Computed values

We ran LDA on Sn5GeSi4 (Imm2) (-1% biaxial strain in the (001) plane) and found that its computed Eg is 0.24 eV.